formula  symmetry  system  method  result
cubic LiZrPdIn intermetallic  F4̄3m  -  r²SCAN+rVV10+SOC  computed largest Eg near the Fermi energy 0.710 eV; computed occupied-unoccupied gap 0.710 eV
TaW2Mo  Fm-3m  (110) surface, 4.5 Å film  HSE03+SOC  computed bandgap energy 0.00 eV
Cr4AgZnSe8  I-4m2  I substituting for Se (next to 1 Ag and 3 Cr), 1 in 16  r²SCAN+rVV10  density of states N(E) averaged over approximately EF ± 0.4 eV 0.241 states/eV per atom; spin polarization near EF 53.73 %; cell spin magnetic moment 23.13 μB; largest atomic spin magnetic moment 3.054 μB
tetragonal Na₂AgAsS₄  I4̄  -  SevenNet-l3i5 (machine-learned potential)  elastic constant C44 8.08 GPa; polycrystalline Poisson's ratio ν (Hill average) 0.343; polycrystalline longitudinal sound velocity 3.309 km/s; transverse sound velocity vt of the polycrystalline aggregate 1.618 km/s; Debye characteristic temperature from elastic data 188.2 K